Simulation summary

baddeleyite (zirconium dioxide), Fe on the Zr site, charge +2, spin 3, about C1 symmetry, nucleus: O with 1 Fe at 2.21 Å and 2 Zr at 2.25 to 2.30 Å, 2.21 Å from the atom with the most spin by HSE06 → ¹⁷O principal hyperfine coupling constant (smallest in magnitude) 1.19 MHz, principal component of A(¹⁷O) with the second-largest magnitude 6.55 MHz, ¹⁷O principal hyperfine coupling constant (largest in magnitude) -56.5 MHz, core contribution to the ¹⁷O Fermi contact term 20.5 MHz
indium-doped SiGe (F-43m) with a dopant concentration of 7.3×10²⁰ atoms/cm³ (3.12% of the germanium replaced), long-range-ordered alloy, regularly spaced neutral dopants, constrained to the pristine r2SCAN cell, no SO coupling by HSE06 on r2SCAN geometries (remark: not checked against measurements) → dopant-induced VB edge shift (host-core reference) 0.178 eV, valence-band-edge spectral weight after doping 91 %, In-projected weight of the valence-band edge 5.5 %, host-core-aligned shift of the conduction band minimum (CBM) with doping 0.051 eV, spectral weight PKm(k) of the conduction band edge state 98 %, In character of the CBM 1.2 %
diamond cubic silicon, substitutional Y impurity, charge 0, spin 1/2, about C1 symmetry, nucleus: Si with 3 Si at 2.30 to 2.34 Å and 1 Y at 2.70 Å, 5.12 Å from the atom with the most spin by PBEsol on HSE06 geometries (remark: sensitive to the k-mesh; the isotropic part lacks core polarization) → ²⁹Si Fermi contact term -21.6 MHz, axial spin-dipolar term b of the ²⁹Si A-tensor (A∥ = a_iso + 2b) -12.3 MHz
amorphous Al2O3 with 7.2 F per nm², surface Al atom (bonded to F and 3 O, and to N of the adsorbate; 1.5 Å below the adsorbate-free surface's top heavy atom) beside intact adsorbed SiMe3(NMe2), coverage 0.90 per nm² by r2SCAN ΔSCF on r2SCAN+rVV10 geometries (remark: its lab check passed, but had no case like this; one small patch, and a learned potential made the glass; the surface is metastable, as it has a lower form; a bond of the surface opens) → aluminum 2p3/2 core-electron binding energy shift (ΔCEBE) from the same level in the substrate 0.54 eV, ΔBE_initial(Al 2p3/2) vs. substrate peak 0.57 eV, final-state (screening) contribution to the Al 2p3/2 binding energy shift from the substrate line -0.03 eV
disordered RuO2 layer on Ru(0001), with 3.8 OH per nm² (a model of ruthenium's native oxide) versus amorphous SiO2 with 4.1 OH per nm², initial uptake of HfCl4 after the inhibitor acetylacetone (enol) (100 Pa; a full layer wherever it stays), at 10 Pa precursor by transition-state theory on optB88-vdW//r2SCAN+rVV10 (no better than guessing on published processes) (remark: r2SCAN+rVV10 missed its lab check on sticking probabilities; first steps on ideal surfaces, not a film's selectivity; one patch of a glass that a learned potential made; the slab has a lower form; this approach missed its lab check on selectivity; uptake on oxidised Ru is rough) → lg of the uptake rate on surface-oxidised Ru relative to that on SiO2, at 150 °C 0.0, lg of the uptake rate on surface-oxidised Ru relative to that on SiO2, at 250 °C 0.0, lg of the uptake rate on surface-oxidised Ru relative to that on SiO2, at 350 °C 0.1
otherwise clean pseudomorphic Si0.25Ge0.75(001)-2×1 on Si (−3.0% in-plane strain), reaction Cl* + H* → HCl(g) (recombinative desorption) at neighbouring atoms of two dimers in one row (Si-Cl and Si-H), 2.36 nm² supercell by r2SCAN+rVV10 (remark: one random arrangement of the alloy; the saddle may be that of another motion) → ZPE correction to the barrier -0.05 eV
amorphous SiO2 with a surface Si-CH3 density of 4.1 nm⁻², etch step (*O)3Si(CH3) + HCl(g) → (*O)2SiCl(CH3) + *OH (HCl breaking the Si-O back bond), Si site with initial Si-O bond lengths of 1.62, 1.64 and 1.67 Å and Si-C of 1.85 Å, cleavage of the 1.62 Å bond, 1.45 nm² surface cell by HSE06-D3(BJ)//r2SCAN+rVV10 with a CCSD(T) cluster correction (remark: not checked against measurements; one patch of a glass that a learned potential made; one site of one small amorphous model) → reactant adsorption energy (negative if bound) -0.30 eV
elementary step *SiI3OC(CH3)(CHC(CH3)(O)) → *SiI2OC(CH3)(CHC(CH3)(O)) + *I on the Si termination of RhSi(011) (structure type MnP, cell axes b < a < c) by optB88-vdW//rev-vdW-DF2 (remark: the same calculation in rev-vdW-DF2 missed its lab check) → energy of the activated complex relative to the reactant in the gas phase -2.40 eV
SiMe3(NMe2) adsorbed on a free sheet of graphene, associative (non-dissociative) adsorption at 0.77 nm⁻² by r2SCAN+rVV10 → surface preparation energy (distortion to the adsorption geometry) 0.00 eV, adsorbate deformation energy 0.01 eV, adsorbate-surface interaction energy E_int at the adsorbed geometry -0.54 eV, dispersion component of the adsorption energy from the nonlocal correlation functional -0.36 eV
wurtzite-structure AlN containing 16.7 at.% zinc and 16.7 at.% silicon relative to total cations, fully relaxed, one Al32Zn8Si8N48 SQS, lowest unconstrained polarization switching pathway found for 48 f.u. by r2SCAN+rVV10 (remark: not checked against measurements) → ferroelectric switching energy barrier 92.9 meV per formula unit
gaseous SeCl(NMe2), name: chloro(dimethylamido)selenium by binary-encounter-Bethe (BEB) theory on Hartree-Fock orbitals with an ωB97M-V threshold (remark: not checked against measurements) → peak electron-impact total ionization cross section (TICS) 14.5 Å², electron energy at which the ionization cross section peaks 71 eV
trinickel silicide in #221, migration of the C interstitial, highest-energy TS for 3D migration, C neighbors: 4 Ni by r²SCAN → closest C-Ni contact 1.73 Å, distance from C to the nearest ideal Ni lattice site 1.23 Å, site-to-site distance d for the C jump 2.45 Å
gaseous SnCl(OH)3, name: chlorotrihydroxotin by B2GP-PLYP-D3(BJ)//ωB97X-D3(BJ) (remark: not checked against measurements) → vertical IP 11.98 eV, first adiabatic ionization energy 10.80 eV, vertical electron affinity (VEA) 0.51 eV, AEA 1.59 eV, vertical electron detachment energy of the anion 3.27 eV
Pd (single atom) / free-standing pristine 1L 1T-TiS2 by rev-vdW-DF2 on r2SCAN+rVV10 geometries (remark: not checked against measurements) → permeation barrier across the sheet, referenced to the landing site 2.20 eV
solid Mo(C11H19N2)2(NtBu)O (C11H19N2 has SMILES CC(C)(C)c1cc(C(C)(C)C)[n-]n1), molecular solid, P-1, 2 f.u. per primitive cell by r2SCAN-D4//rev-vdW-DF2 (remark: the same calculation in rev-vdW-DF2 missed its lab check on differences between like compounds) → ΔE_sub (static, no vibrations) 138.7 kJ mol⁻¹, subl. enthalpy (298 K, ΔE_static − 2RT approximation) 133.7 kJ mol⁻¹, ΔE_disp (D4 part of the static sublimation energy) 104.0 kJ mol⁻¹
amorphous oxide of In and Ga in the atomic ratio 1:1, O atom (bonded to 1 In and 3 Ga; 3.61 Å from the defect) at interstitial H (charge -1; as a hydroxyl; nearest metals In at 2.4 Å, In at 2.5 Å, Ga at 2.8 Å, In at 2.9 Å and In at 3.0 Å) by LAK on r2SCAN geometries (remark: such values missed their lab check; a learned potential made the glass; it may ionize in a larger cell; metals trap two of the electrons, and in HSE06 such forms are almost never as stable as charge +1; includes a lasting rearrangement of the glass) → ¹⁷O C_Q -2.75 MHz
amorphous indium gallium zinc oxide with an atomic ratio of In:Ga:Zn = 4:1:1, O atom (bonded to 4 In; 2.48 Å from the defect) at an O vacancy (charge +2; the missing O was bonded to 3 In and 1 Ga; nearest metals Ga at 1.6 Å, In at 2.1 Å, In at 2.5 Å, In at 2.8 Å and In at 3.3 Å) by r²SCAN (remark: not checked against measurements; a learned potential made the glass; without the cell's charged background, about 0.2 eV higher per unit of positive charge; with the core hole its sign may differ) → initial-state chemical shift of the O 1s binding energy from its mean in the defect-free film 0.19 eV, initial-state O 1s core-level binding energy shift relative to the same atom in the defect-free structure 0.06 eV
Al–O bond rupture upon HF2⁻ attack on the Al-silicate model compound Al(OH)2(H2O)-OSi(OH)3 in aqueous media, 1 M etchant, 3 more waters treated explicitly, bond from the metal to the incoming group forms first by ωB97M-V/SMD//B3LYP-D4 (remark: this method missed its lab check; in ωB97M-V/SMD it lies below a neighboring minimum, so is no barrier from that side; includes the metal's uptake of water; the metal may hold too few waters; forms with a further bridge, which can be much lower, were left out) → TS4 Gibbs energy ΔG referenced to the separate reactants at 25 °C (Al–O bond rupture) -46.8 kJ mol⁻¹
aqueous cleavage of the B-N bond of B(OH)2-NHBH2 (a cluster model of boron nitride) by H3PO4, 3 additional explicit water molecules, 1 M etchant, associative mechanism by ωB97M-V/C-PCM//B3LYP-D4 (remark: this method missed its lab check) → Gibbs free energy of association of the separated reactants into the reactant complex at 25 °C 23.6 kJ mol⁻¹, Gibbs free energy of the first transition state (B-O bond formation) relative to the separated reactants at 25 °C 55.1 kJ mol⁻¹, G(first intermediate, adduct) − G(separated reactants) at 25 °C 53.4 kJ mol⁻¹, ΔG‡(TS2, H transfer) measured from the separated reactants at 25 °C 53.8 kJ mol⁻¹, Gibbs energy ΔG of the 2nd intermediate (addition complex) relative to the infinitely separated reactants at 25 °C 48.1 kJ mol⁻¹, G(TS3, 4 H transfers) − ΣG(isolated reactants) at 25 °C 98.9 kJ mol⁻¹
the gas-phase dissociative ionization e⁻ + IrF(CO)2 → IrF(CO) + CO⁺ + 2 e⁻ by B2GP-PLYP-D3(BJ)//ωB97X-D3(BJ) (remark: not checked against measurements; includes a large, rough spin-orbit shift) → thermodynamic energy threshold E_thr at 0 K 16.83 eV
LiAl in Fd-3m, Li on Al's site paired with one Al vacancy by PBEsol (remark: the same calculation in r2SCAN missed its lab check on diffusion in compounds; its lowest form is Li vacancy plus 2 × Li on Al's site) → activation energy for migration 1.10 eV, activation energy for migration, measured from the lowest-lying metastable configuration on the path 0.95 eV, energy of the migration saddle point above the unreconstructed defect configuration 0.78 eV
N-decorated O vacancy near the interface of amorphous Al2O3 on amorphous InGa3Zn2O8, within non-crystalline InGa3Zn2O8, 1.1 Å from interface no. 1 by HSE06 (remark: one site in one model; a lower structure may be missing; not checked against measurements) → E_bind of N (isolated-atom reference, positive = stable against loss of the atom), EF at the amorphous InGa3Zn2O8 CBM 4.50 eV
isolated neutral Zn–Ba atom pair, most stable electronic state found, E = 0 for the dissociated atoms by scalar-relativistic CCSD(T) (remark: not checked against measurements) → interaction energy ΔE_int at 2.8 Å 0.989 eV, interaction energy ΔE_int at 3 Å 0.563 eV, interaction energy ΔE_int at 3.25 Å 0.266 eV
β2(2×4) GaAs (001) slab with an otherwise bare surface, reaction AsH3(g) + CH3* → AsH2* + CH4(g) (exchange with a surface group; the molecule's H atom bonds to the surface group's C atom, and the rest of the molecule stays on the surface) at a surface Ga atom at the trench's edge, co-adsorbed H on an adjacent As, slab supercell with 2.55 nm² surface area per side by r2SCAN+rVV10 → ΔE_ZPE of the intrinsic activation barrier (adsorbed state → TS) -0.08 eV, ΔE_ZPE of the TS with respect to the separated reactants -0.03 eV, ZPE shift of the initial-state adsorption energy (before reaction) 0.05 eV, zero-point vibrational energy (ZPVE) correction to the reaction energy between separated reactants and separated products 0.06 eV
disilicon dinitride oxide in #36, Cr on the Si site by HSE06 (remark: this method missed its lab check on levels) → FWHM at room temperature of the luminescence from hole capture by a centre of charge -1 0.79 eV
porous low-k organosilicate glass (SiCOH) with two methyl groups per three Si atoms (simulated as Si27C18O45H54), one Cl2 molecule by rev-vdW-DF2 on r2SCAN+rVV10 geometries (remark: not checked against measurements; the glass is a bond-switching model; for the intact gas, which may also react with the glass) → solution energy at the most stable site (relative to the free gas, negative if bound, median of 5 cells) -0.45 eV
surface-bound C2H2 on (210)-oriented TiSi (silicon termination, axial lengths b < c < a) by detailed balance with unit sticking on rev-vdW-DF2 (remark: this method missed its lab check on binding energies) → desorption rate constant at 200 °C, log10(k/s⁻¹) -9.7, desorption rate constant at 300 °C, log10(k/s⁻¹) -5.0, desorption rate constant at 400 °C, log10(k/s⁻¹) -1.7
Al in Fm-3m, F-O pair (F off-centre on a vacant Al site and interstitial O), 108-site supercell, 2.67 Å apart, sharing no host neighbours, F beside 3 Al, O beside 3 Al by PBEsol on rescaled r2SCAN geometries (remark: not checked against measurements; takes r2SCAN's k-mesh correction, which is too large for this functional; may include binding to the vacancy beside F; the interaction reaches far, so further shells and periodic images may matter) → Eb (positive if bound) 0.220 eV
a-SiC:H (42 at.% H, Si40C44H60), one NH3 molecule, site of lowest insertion energy in one supercell, nearest atom of the unperturbed glass 2.42 Å from its center, tightest contact H–H 1.77 Å by r2SCAN+rVV10 (remark: not checked against measurements; the glass is a bond-switching model) → E_sol (vs. free gas, < 0 if bound) -0.37 eV, zero-point energy (ZPE) contribution to the energy of solution 0.05 eV
e + NbO2 → O + NbO+ + 2e (dissociative ionization, gas phase) by ωB97M-V//ωB97X-D3(BJ) (remark: not checked against measurements; unsure, as CCSD(T) disagrees) → thermodynamic energy threshold E_thr at 0 K 13.35 eV
a shorted capacitor of wurtzite Al0.67Sc0.33N (0001) between V-ended VN(111) electrodes, 8 cation planes thick, ordered alloy with zigzag chains of the rarer cation, rock-salt VN strained to fit the film, abrupt single-domain model by spin-polarized r2SCAN+rVV10 on geometries relaxed without spin (remark: the same calculation in HSE06 missed its lab check; an electrode reconstructed) → electron Schottky barrier height with polarization pointing away from the interface 0.74 eV, electron injection barrier at the electrode to which the polarization points 1.61 eV, hole barrier height for polarization directed away from the interface 2.59 eV, p-type Schottky barrier with polarisation pointing towards the interface 1.71 eV
rock-salt MgO with 4 Be for Mg in 16 formula units, one quasi-random cell, (111) film at +2% biaxial strain, space group P1 by PBEsol (remark: not checked against measurements; for one orientation of the dopants) → lowest non-acoustic phonon frequency at the gamma point (32-atom cell, LO-TO splitting omitted) 162 1/cm, ω_max(Γ) (optical modes, 32-atom cell, no LO-TO splitting) 946 1/cm